| crystal | symmetry | system | method | remark | displacement threshold Td for residual damage of any type [eV] | threshold displacement energy for Frenkel pair formation (not necessarily involving the struck atom) [eV] |
|---|---|---|---|---|---|---|
| HfO2 | - | recoiling Hf atom, monoclinic baddeleyite structure, axes a < b < c, β = 99°, bonded to 7 O, 192-atom cell at 0 K, kicked about 3° off [001], 31° from pointing at a bonded neighbour, on a line that passes 1.1 Å from the O atom 1.8 Å ahead | r²SCAN molecular dynamics | this method missed its lab check in oxides | 37.4 | 37.4 |
| GaN (gallium(III) nitride) | P6₃mc | Ga knock-on, wurtzite, PKA bonded to 4 N, 192-atom supercell at 0 K, recoil along [-0.7 1 -0.3 0.12], 50° from the nearest bond direction, impact parameter 0.8 Å to the Ga atom 3.1 Å ahead | r²SCAN molecular dynamics | not checked against measurements | 34.2 | 34.2 |